Simulation summary

Calculations on orthorhombic Fe$_4$Co$_6$MnNi$_5$ (space group Fmmm) with DFT-PBE yield a computed energy band gap of 0.00 eV.